amorphous InGaZnO4 of low density (4.75 g/cm³), O atom (bonded to 2 In and 2 Zn; 3.31 Å from the defect) at interstitial H (charge +1; as a hydroxyl; nearest metals Zn at 2.4 Å, In at 2.5 Å, Zn at 2.8 Å, Zn at 2.9 Å and Ga at 3.2 Å) | LAK on r²SCAN geometries (remark: such values missed their lab check; a learned potential made the glass; includes a lasting rearrangement of the glass) | electric quadrupole coupling constant C_Q of the O-17 nucleus: -2.60 MHz